Formula & Symmetry & System & Method & Remark & Result \\
\hline
the reaction H2O* → OH* + H* on Ru(10-15) precovered with 2.4 Me-amd per nm² & - & 1.69 nm² cell, Me-amd: N,N'-dimethylacetamidinate & rev-vdW-DF2 & - & d$_{TS}$(O-H), breaking bond 1.44 angstrom; TS imaginary mode frequency with a frozen slab (absolute value) 1146 1/cm; q$_{Bader}$(ads) at the TS -0.40 e; ZPE difference between transition state and initial state -0.20 eV \\
hydrolytic Si–O bond scission of Si(OH)$_3$-OH by H$_3$O⁺ in aqueous acid & - & 1 extra explicit H2O, 1 M etchant, associative mechanism & r2SCAN-D4/SMD//B3LYP-D4 & this method missed its lab check; the change with temperature is unreliable; with so few waters the barrier may be far off & common logarithm of the transition-state theory (TST) rate per bond per second in 1 molar etchant at 80 °C 2.8; common logarithm of the transition-state theory (TST) rate per bond per second in 1 molar etchant at 160 °C 3.3 \\
isolated GaN(110) slab of 10 cation planes built from the B1 (Fm-3m) phase & - & 2×2 supercell, 3 H$_2$O adsorbed on each surface per 50 Å² cell & r2SCAN+rVV10 & not checked against measurements; the film's outer layers changed phase & mean cation–NH$_2$ bond distance for 2-fold coordinated NH$_2$ at the surface 1.98 angstrom; average Bader charge on surface NH$_2$ groups coordinated to 2 metal atoms -0.51 e; average surface M–O_2c bond length 1.81 angstrom; avg. Bader charge of surface O (CN = 2) -1.29 e; average surface M–O_4c bond length 2.01 angstrom; avg. Bader charge of surface O (CN = 4) -1.32 e \\
amorphous Ga-Zn oxide (Ga:Zn = 5:1) & - & O atom (bonded to 3 Ga; 2.39 Å from the defect) at an O vacancy holding two H (charge 0; as two H on metals; the missing O was bonded to 2 Ga and 1 Zn; nearest metals Ga at 1.7 Å, Ga at 1.9 Å, Zn at 2.0 Å, Ga at 3.0 Å and Ga at 3.2 Å) & LAK on r2SCAN geometries & such values missed their lab check; a learned potential made the glass & ¹⁷O QCC (C_Q) 5.88 MHz \\
Mo(100) with one Mo atom 4.6 Å below the surface replaced by Rh & - & - & RPBE on rescaled rev-vdW-DF2 geometries & the same calculation in rev-vdW-DF2 missed its lab check on pure metals & substitutional formation energy E$_{form}$ (Rh supplied by solid rhodium, Mo removed to solid molybdenum) 0.36 eV \\
Mn substituting for Al at the Σ11 (113)[1-10] symmetric tilt grain boundary in L12 Al3Sc & - & 0.9 solute atoms per nm² & r2SCAN + Landauer transport & this method missed its lab check on pure metals' clean boundaries; what a magnetic solute adds depends strongly on the functional; may not be converged & spin-up specific resistance 3.12 fΩ m²; spin-down resistance-area product 3.34 fΩ m² \\
amorphous ternary oxide containing indium and zinc in a mole ratio of 1 to 2 & - & O atom (bonded to 1 In and 3 Zn; 2.85 Å from the defect) at an O vacancy (charge 0; the missing O was bonded to 2 In and 1 Zn; nearest metals Zn at 1.6 Å, In at 1.7 Å, In at 1.8 Å, In at 3.3 Å and Zn at 3.6 Å) & LAK on r2SCAN geometries & such values missed their lab check; a learned potential made the glass & ¹⁷O QCC (C_Q) -1.22 MHz \\
bare (010) β-Ga$_2$O$_3$ & - & Si atom (in SiH2; bonded to 2 H, and to 2 O of the surface) of reacted SiH2Cl2 (split into SiH2 (on O) and 2 × Cl (on Ga)), adsorbed at an areal density of 0.73/nm² & PBEsol ΔSCF on r2SCAN+rVV10 geometries & not checked against measurements; the surface is metastable, as it has a lower form; other products may be lower & ΔBE(Si 2p3/2) vs. Si bonded to 2 H and 2 Cl in SiH$_2$Cl$_2$(g) -0.97 eV \\
interstitial C near the interface of nitrided SiO2 on 4H-SiC(11-20) & - & 2.3 Å into the 4H-SiC from interface 2, bonded to 1 C + 1 N + 1 Si at charge +2, bonded to 4 Si at charge -1 & TASK & one site in one model; the defect moves or rebonds away from this site; the same calculation in HSE06 missed its lab check & (+1/0) charge transition level above the VBM of 4H-SiC 0.89 eV \\
pristine (111) facet of Ir & - & ordered monolayer of the phosphonic acid C12H27O3P (R-PO(OH)2 → RPO3* + H2, R = dodecyl), 1-molecule cell, 5.24 molecules/nm² & BEEF-vdW on rev-vdW-DF2 geometries & not checked against measurements; a thicker slab probably binds a little more strongly & average reaction energy per adsorbate (uncoated surface and gas as reference, negative = favourable) -0.85 eV \\
lone Ta adatom on 3% biaxially compressed Cu(110) & - & - & r2SCAN+rVV10 & - & shortest adatom–Cu bond length at the saddle point of the hop with the lowest activation energy 2.43 angstrom; vertical distance above the clean surface's outermost atom at the saddle of the minimum-barrier hop 1.08 angstrom; net Bader charge at the saddle point of the lowest-energy hopping path 0.80 e; abs(m$_s$) of the adatom from Hirshfeld partitioning, saddle point of the lowest-barrier hop 0.65 μ_B \\
amorphous Ga-Zn oxide (Ga:Zn = 2:1) & - & Ga atom (neighbours O at 1.89, 1.89, 1.99, 2.04 and 2.06 Å; nearest metal Ga at 2.82 Å; 2.1 Å from the defect) at an O vacancy with one H 3.0 Å away (charge 0; as H on metal; the missing O was bonded to 2 Ga and 2 Zn; the metals nearest to the vacant site are Ga at 1.9 Å, Zn at 2.1 Å, Ga at 2.1 Å, Zn at 3.2 Å and Ga at 3.2 Å) & r2SCAN meta-GGA & a learned potential made the glass; this form is never the stable one in HSE06 & s-orbital spin population in the atom's PAW sphere 0.004 electrons; p component of the local spin magnetization in the PAW sphere 0.004 electrons; l = 2 spin population in the atom's PAW augmentation sphere 0.002 electrons \\
AlN(10-10), with one NH2 on each top Al and one H on each top N & - & band of the N-H stretch of weakly hydrogen-bonded NH bonded to three Al (one mode per cell) at the reacting site before the step N-H* + N-Hf(NH2)3* → (N)2Hf(NH2)2* + NH3 (earlier: HfCl4 binds at N-H and loses Cl as HCl, then NH3 replaces the grafted group's Cl with NH2, releasing HCl (three times)), 0.9 nm² cell & rev-vdW-DF2 & not checked against measurements & IR intensity per cell from the dynamic dipole normal to the surface 11 km/mol \\
pristine Si$_{0.5}$Ge$_{0.5}$(100) with buckled dimers in a p(2×2) arrangement & - & I atom (bonded to Si, and to Si of the surface) of intact adsorbed SiH2I2, adsorbed at an areal density of 0.82/nm² & r2SCAN+rVV10 & one random arrangement of the alloy; at best metastable, as a reacted form is lower & internuclear distance of the iodine-silicon bond 2.51 angstrom; I(adsorbate)-Si(surface) bond distance 2.84 angstrom; height above the topmost non-hydrogen atom of the adsorbate-free surface 1.7 angstrom \\
β-Si$_3$N$_4$ & No. 176 & defect pair of Mg on the Si site and a Si antisite on the N site, charge -1, on the N site with 3 Si at 1.73 Å, atom: N with 2 Si at 1.63 to 1.64 Å and 1 Mg at 1.94 Å, 1.9 Å from the defect & r2SCAN meta-GGA & - & ground-state Bader charge of N -2.28 e; change in N Bader charge relative to the perfect crystal 0.03 e \\
gaseous Rh(C5Me5)(CO)2 & - & name: dicarbonyl(pentamethylcyclopentadienyl)rhodium & binary-encounter-Bethe (BEB) theory on G0W0 levels//ωB97X-D3(BJ) & not checked against measurements & total electron-impact ionization cross section at 50 eV 36.9 Å²; total electron-impact ionization cross section at 70 eV 39.2 Å²; total electron-impact ionization cross section at 100 eV 38.3 Å²; total electron-impact ionization cross section at 200 eV 30.8 Å²; total electron-impact ionization cross section at 500 eV 18.3 Å²; total electron-impact ionization cross section at 1000 eV 11.1 Å² \\
Mo$_2$C & No. 60 & ζ-Fe$_2$N type, a < c < b, (100)[001] shear, other stresses relaxed & r2SCAN meta-GGA & - & strain normal to the shear plane at 17.5% shear strain 3.9 %; strain normal to the shear plane at 19.2% shear strain 4.6 %; strain normal to the shear plane at 21% shear strain 5.2 % \\
fluorine-passivated Si(111) surface with one F per outermost Si atom & - & C atom (bonded to H, N and C; one of 2 alike) of intact adsorbed pyridine, adsorbed at an areal density of 0.87/nm² & HSE06 ΔSCF on r2SCAN+rVV10 geometries & not checked against measurements; an idealized termination; less sure, as electrons probably drifted into a level that the hole pulls down & C 1s CLS vs. C bound to H, N and another C in gas-phase C5H5N 1.25 eV \\
Al$_7$InN$_8$ & No. 8 & K on the In site, chemically ordered alloy & HSE06 hybrid DFT & the host's gap may be too narrow & ε(2+/1+) − E$_v$ 0.57 eV; E$_c$ − ε(2+/1+) 3.97 eV; ε(1+/0) − E$_v$ 1.17 eV; E$_c$ − ε(1+/0) 3.37 eV; ε(0/1-) − E$_v$ 1.76 eV; E$_c$ − ε(0/1-) 2.78 eV \\
interstitial H in amorphous In-Ga-Mg oxide (In:Ga:Mg = 1:1:1) & - & 154-atom sample no. 6 & r2SCAN meta-GGA & a learned potential made the glass; the activation energy is too high, to judge by measurements on In-Ga-Zn oxides & percolation barrier for migration, referenced to the deepest site, charge +1 1.34 eV \\
amorphous In$_2$O$_3$ & - & In atom (neighbours O at 2.10, 2.12, 2.13 and 2.23 Å; H at 1.84 Å; nearest metal In at 3.14 Å; 1.84 Å from the defect) at interstitial H (charge -1; as H on metal; nearest metals In at 1.8 Å, In at 2.0 Å, In at 3.1 Å, In at 3.2 Å and In at 3.2 Å) & r2SCAN meta-GGA & not checked against measurements; a learned potential made the glass; usually not the lowest form at this charge; without the cell's charged background, about 0.2 eV higher per unit of positive charge; with the core hole its sign may differ & initial-state chemical shift of the In 1s binding energy from its mean in the defect-free film -0.03 eV; initial-state indium 1s core-electron binding energy minus that of the same atom without the defect -0.19 eV \\
AlH2(N(CH3)3) adsorbed on Al-terminated NiAl(100) & - & - & rev-vdW-DF2 & - & net atoms-in-molecules (AIM) charge of the adsorbate -0.72 e; adsorption-induced work function change at a coverage of one adsorbate per 1.0 nm² -1.57 eV; largest harmonic frequency of the adsorbed species 3043 1/cm \\
Ge(100)-(2×1) with one OH and one H per dimer, all OH on the same side of the dimer row & - & reaction O-H* + SiCl4 → O-SiCl3* + HCl (first ligand exchange), 1.28 nm² simulation cell & r2SCAN+rVV10 & this method missed its lab check on barriers & energy barrier measured from the adsorbed state 0.36 eV; E$_{TS}$ relative to separated reactants -0.15 eV; reverse reaction barrier relative to the adsorbed product state 0.84 eV; E$_a$,overall incl. desorption (largest energy increase from any state to a later one) 0.39 eV \\
Al$_7$GaN$_8$ & No. 8 & Li at an interstitial site, ordered alloy, chemical potentials referenced to the elemental phases & HSE06 hybrid DFT & a lower state may be missing; not checked against measurements & formation energy for E$_F$ in the middle of the band gap 1.14 eV; defect charge state q (E$_F$ at midgap) 1 e; E$_{form}$ at the VBM (q = +1) -1.47 eV \\